DFT results

Rb3La3US8 (space group R-3m) by r2SCAN+rVV10 => hole mass (in the ab plane) 2.2 m_e
Tl3Sc2CrS6 (space group C2/m) by DFT-r2SCAN => hole mass (normal to the ab plane) 0.18 m_e, hole mass (along a) 0.93 m_e, hole mass (along b) 0.95 m_e
Li3Cu2FeO6 (space group C2/m) by r2SCAN+U => hole mass (along b) 0.82 m_e, hole mass (at 22° from [101]) 10 m_e
SrLuCuS3 (space group Cmcm) by DFT-r2SCAN => hole mass (along a) 0.54 m_e, hole mass (along c) 1.3 m_e, hole mass (along b) 2.4 m_e
Ce4MgTi3O12 (space group P-1) by r2SCAN+U => hole mass (at 12° from [11−1]) 5.1 m_e, hole mass (at 21° from [011]) 6.2 m_e, hole mass (at 23° from a) 21 m_e
PtAuCl4 (space group P-1) by r2SCAN+rVV10 => hole mass (along a) 0.45 m_e, hole mass (at 17° from the normal to the ab plane) 10 m_e, hole mass (at 23° from [1−10]) 32 m_e
Ba3RuO6 (space group P21/c) by DFT-r2SCAN => hole mass (along b) 4.5 m_e, hole mass (along c) 8.4 m_e
ZnCoGeO4 (space group Cmcm) by r2SCAN+U => hole mass (along c) 5.9 m_e, hole mass (along b) 7.2 m_e, hole mass (along a) 19 m_e
SrTcTeO6 (space group P312) by DFT-r2SCAN => hole mass (in the ab plane) 4.6 m_e
AgCuZnSiTe4 (space group I-4) by r2SCAN+rVV10 => hole mass (in the ab plane) 0.43 m_e, hole mass (along c) 0.44 m_e
PbZn2F6 (space group P-31m) by DFT-r2SCAN => hole mass (in the ab plane) 1.6 m_e, hole mass (along c) 1.0 m_e
Sr2BiScO6 (space group R-3) by DFT-r2SCAN => hole mass (in the ab plane) 2.6 m_e, hole mass (along c) 2.8 m_e
Zn3(TeO3)2Cl2 (space group C2/m) by r2SCAN+rVV10 => hole mass (along b) 0.76 m_e, hole mass (at 10° from [10−1]) 4.5 m_e, hole mass (at 2° from [101]) 25 m_e
CsNa2CuCl4 (space group Cmcm) by r2SCAN+rVV10 => hole mass (along a) 2.4 m_e
Sn2SF2 (space group C2/m) by r2SCAN+rVV10 => hole mass (along b) 0.48 m_e, hole mass (at 5° from a) 0.56 m_e, hole mass (at 5° from the normal to the ab plane) 2.8 m_e
RbTl2In3Cl6 (space group C2/m) by r2SCAN+rVV10 => hole mass (at 13° from [101]) 0.69 m_e, hole mass (at 13° from [10−1]) 0.80 m_e, hole mass (along b) 1.2 m_e